Simulation summary

V2Se3 in P2_1/m, (010) face, 6.5 Å thick film
functional: DFT (PBEsol)
average DOS within approximately ±0.2 eV of the Fermi level: 0.747 states/eV per atom

Ir3Zn7 in C2/m, (100) surface, 13.3 Å film
functional: BEEF-vdW
average DOS within approximately ±0.2 eV of the Fermi level: 0.330 states/eV per atom

TiMoSi in P-62m, (10-10) surface, 17.8 Å film
functional: hybrid DFT (HSE06)
average DOS within approximately ±0.2 eV of the Fermi level: 0.502 states/eV per atom

Co2PtCu2 in Immm, (110) face, 8.4 Å thick film
functional: optPBE-vdW
average DOS within approximately ±0.2 eV of the Fermi level: 0.968 states/eV per atom
spin polarization near E_F: -62.41 %
maximum atom-resolved spin moment: 1.734 μB

Y2PtAs2 in P6_3mc
functional: DFT (PBEsol)
average DOS within approximately ±0.2 eV of the Fermi level: 0.120 states/eV per atom

PdAl in P213, (110) surface, 10.3 Å film
functional: hybrid DFT (HSE06)
remark: doubtful
average DOS within approximately ±0.2 eV of the Fermi level: 0.356 states/eV per atom

InAlBSb3 in Cm, (010) face, 6.2 Å thick film
functional: DFT (PBEsol)
average DOS within approximately ±0.2 eV of the Fermi level: 0.220 states/eV per atom

rock-salt ScSe in Fm-3m, (110) face, 21.0 Å thick film
functional: DFT (LDA)
average DOS within approximately ±0.2 eV of the Fermi level: 0.665 states/eV per atom